Computed values

Formula  Space group  Theory  Maximum on-site magnetic moment [μB]  Volume magnetization μ_0M [T]  Magnitude of the spin polarisation P at the Fermi energy [%]  E(lowest non-FM order) − E(FM) [meV per magnetic atom]
NbCo2IrH  P42/mmc  r²SCAN  0.74  0.21  58  19.6